* ordered Sc$_5$Sb$_{1.5}$As$_{1.5}$ [P$\bar{6}$2m], neutral Sc$_\text{As}$, periodic cell with 32 atoms: DFT (LDA) N(E) within ~0.4 eV of E$_F$ 0.964 states/eV per atom
* Pb$_2$CdS$_2$Se [I4/mmm], Bi$_\text{Pb}$, 1/10 substitution: hybrid DFT (HSE06) N(E) within ~0.4 eV of E$_F$ 0.162 states/eV per atom
* TaPt$_9$Ga$_2$ [P4/mmm], neutral Va$_\text{Ga}$, periodic cell with 24 atoms: DFT (PBEsol) N(E) within ~0.4 eV of E$_F$ 0.552 states/eV per atom
* NiCu$_4$ [I4/mmm], neutral Va$_\text{Cu}$ (next to 8 Cu and 4 Ni), periodic cell with 25 atoms: DFT (r2SCAN) N(E) within ~0.4 eV of E$_F$ 0.650 states/eV per atom
* Co$_2$AlSi$_2$ [P$\bar{3}$m1]: OFR2 N(E) within ~0.4 eV of E$_F$ 0.334 states/eV per atom
* Ni$_5$GaAs [P4/mmm], Co$_\text{As}$, 1/4 substitution: DFT (r2SCAN) N(E) within ~0.4 eV of E$_F$ 0.694 states/eV per atom, spin polarisation near the Fermi level -30.71 %, net spin magnetic moment per cell 4.618 μB, maximum atom-resolved spin moment 2.171 μB
* Ti$_2$TaSn [P4/mmm]: DFT (r2SCAN) N(E) within ~0.4 eV of E$_F$ 0.758 states/eV per atom
* PbIn$_2$O$_4$ [C2/m]: BEEF-vdW N(E) within ~0.4 eV of E$_F$ 0.169 states/eV per atom